First-principles data

ordered W₀.₅Mo₀.₅S₂ (Pm), -1% biaxial strain in the (001) plane; DFT-LDA (remark: doubtful); mean electron mass: 0.53 electron masses
HfW₃C₂ (P6₃/mmc), +1% biaxial strain in the (0001) plane; LAK; density of states within about 0.4 eV of the Fermi level: 0.677 states/eV per atom
GeSi₂N₄ (P2₁/m), +1% biaxial strain in the (001) plane; DFT-LDA; volume: 11.0 Å³ per atom
Ta₂Co₃Si (P6₃/mmc); DFT (PBE); volume: 12.8 Å³ per atom